We ran PBEsol on HSE06+D3(BJ) geometries on an O dangling bond (backed by one Hf) (charge +1; 2.4 Å into the amorphous HfO2 from the interface; nearest its centre are O at 0.0 Å, O at 1.4 Å and Hf at 2.0 Å) in a stack of amorphous HfO2 on monolayer MoS2 (remark: atoms' shifts narrowly missed their lab check; one small model of the interface; atoms move off their sites) and found that its initial-state contribution to the defect-induced O 1s binding-energy shift of an atom 0.0 Å from the defect's center is 1.97 eV, its initial-state contribution to the defect-induced O 1s binding-energy shift of an atom 1.4 Å from the defect's center is 2.80 eV, its initial-state contribution to the defect-induced Hf 4f binding-energy shift of an atom 2.0 Å from the defect's center is 0.24 eV, its initial-state ΔBE(O 1s) due to the defect (single atom, lower ΔBE of 2 site types 2.6 Å from defect center) is -0.14 eV, its initial-state O 1s BE shift due to the defect for the atom with the higher of 2 distinct values 2.6 Å from its center is 0.25 eV and its initial-state contribution to the defect-induced O 1s binding-energy shift of an atom 2.7 Å from the defect's center is 0.30 eV. We ran RPBE//rev-vdW-DF2 on CH2N adsorbed on Ru(0001) (remark: the same calculation in rev-vdW-DF2 missed its lab check) and found that its energy of formation from CH4(g), NH3(g) and H2(g) is 1.29 eV. When the decomposition Al(CH3)2BrCl* → Al(CH3)2Cl* + Br* over Al-terminated γ-TiAl(110) is calculated with rev-vdW-DF2 (remark: this method missed its lab check), the activation energy (E_a) relative to the adsorbed reactant state is 0.52 eV. When the surface reaction MoOI2_ads → MoI2_ads + O_ads on single-crystal Mo(110) is calculated with harmonic transition-state theory on optB88-vdW//rev-vdW-DF2 (remark: the same calculation in rev-vdW-DF2 missed its lab check on barriers; a bond is so stretched that an adsorbate may be little more than its pieces; the saddle has no imaginary mode on a rigid slab), the base-10 logarithm of the per-site reverse rate constant in s⁻¹ at 300 °C and unit coverages is 6.3. When interstitial F next to interstitial H in alpha-quartz SiO2 [P3221] (charge 0, C1 symmetry, local vibrational mode: the highest of 3, mainly a stretch of O-H) is calculated with r²SCAN, the anharmonic fundamental frequency in the independent-mode approximation is 3488 cm-1, the anharmonic v = 0 → 2 transition wavenumber is 6783 cm-1, the anharmonic v = 0 → 1 transition wavenumber on deuteration (H → D) is 2577 cm-1, the ν(H)/ν(D) (anharmonic) is 1.353 and the relative anharmonic correction to the harmonic frequency is -5.0 %. When Er-doped anatase TiO2 with 2 Er substituting for Ti and 1 oxygen vacancy per 8 formula units (most favorable arrangement found, no external stress) is calculated with LDA (remark: the same calculation in r2SCAN+rVV10 missed its lab check; the anatase cell is probably only metastable; the anatase cell is partly reconstructed; these methods wrongly put other TiO2 phases below rutile), the energy with the rutile phase taken as zero is -74.7 meV per formula unit. When oxygen vacancy (V_O) in a-Ga2O3 (N = 180 atoms, sample 8) is calculated with HISS (remark: a learned potential made the glass; not checked against measurements; the highest saddle's energy is only estimated), the macroscopic migration barrier, highest saddle on the easiest long-range path minus deepest-site energy, q = +2 is 1.53 eV. We ran r²SCAN+rVV10 on Ni-substituted polar orthorhombic ZrO2 with Ni on 3.12% of cation sites and 1.56% of the O sites vacant to compensate it (zero external stress, single Zr31NiO63 SQS cell, concerted ferroelectric switching by O migration across the cation layers via Pbcm) and found that its mean anion shift relative to the cation sublattice is 0.715 Å and its Z* of an anion averaged over its travel is -2.00 e. We ran ωB97M-V//ωB97X-D3(BJ) on the gas-phase dissociation Mg(OH)(OEt)⁺ → Mg(OH) + OEt⁺ (rearranged) (remark: not checked against measurements) and found that its energy change on dissociation at 0 K is 1.32 eV. We ran PBEsol on the Σ37 (610)[001] symmetric tilt grain boundary in CsCl-type RuAl (remark: not checked against measurements) and found that its σ_GB (grain boundary energy) is 1.426 J/m2. When gaseous CFClI2 (name: chlorofluorodiiodomethane) is calculated with ωB97X-D3(BJ), the C–F interatomic distance is 1.349 Å, the C–Cl interatomic distance is 1.754 Å, the central atom–ligand distance d(C–I) is 2.129 Å, the ∠Cl–C–F is 108 degrees, the smallest ∠(Cl–C–I) is 110 degrees and the θ_max(Cl–C–I) is 111 degrees. When an In atom (bonded to 5 O; 2.41 Å from the defect) at an O vacancy (charge +2; the missing O was bonded to 1 In, 1 Ga and 2 Zn; nearest metals Ga at 1.9 Å, In at 2.4 Å, Zn at 2.4 Å, Zn at 2.9 Å and Zn at 3.0 Å) in amorphous In-Ga-Zn oxide (In:Ga:Zn = 3:1:2) is calculated with LAK on r²SCAN geometries (remark: such values missed their lab check, which had only other elements; a learned potential made the glass; includes a lasting rearrangement of the glass), the ¹¹⁵In nuclear quadrupole coupling constant (C_Q) is -277 MHz. When an isolated pair of neutral Ga and Ba atoms (lowest electronic state found, spin-unrestricted) is calculated with scalar-relativistic r²SCAN, the net number of unpaired electrons at 0.3 Å is 1, the net number of unpaired electrons at 0.35 Å is 1, the net number of unpaired electrons at 0.4 Å is 1, the net number of unpaired electrons at 0.45 Å is 3, the net number of unpaired electrons at 0.5 Å is 3 and the net number of unpaired electrons at 0.6 Å is 5. When an O atom (bonded to 3 In; 3.45 Å from the defect) at interstitial H (charge -1; as H on metal; nearest metals In at 1.8 Å, In at 1.9 Å, Ga at 3.1 Å, Ga at 3.3 Å and In at 3.3 Å) in amorphous multicomponent oxide with In, Ga and Zn cations in a mole ratio of 10:1:1 is calculated with r²SCAN (remark: such values missed their lab check; a learned potential made the glass; usually not the lowest form at this charge; includes a lasting rearrangement of the glass), the oxygen-17 quadrupolar coupling C_Q is 2.60 MHz and the η_Q is 0.22. When the H3PO4-promoted aqueous-phase hydrolysis of the Si-N linkage in the Si(NH2)3-NHBH2 cluster representing SiBN (3 further explicit waters, etchant at 1 mol/L) is calculated with r²SCAN-D4/SMD//B3LYP-D4 (remark: this method missed its lab check), the ΔG_RC relative to isolated reactants (T = 25 °C) is -15.5 kJ/mol and the Gibbs free energy of the product complex relative to the separated reactants at 25 °C is -106.6 kJ/mol. We ran LDA on HfO2, polar orthorhombic phase (Pca21) (film constrained in plane to the (101) net of the polar phase, biaxially strained by 0%, in its own energetically favored orientation) (remark: not checked against measurements) and found that its short lattice constant of the pseudocubic cell is 4.977 Å, its second-longest pseudocubic lattice parameter is 4.997 Å and its long-axis lattice parameter of the pseudocubic cell is 5.182 Å.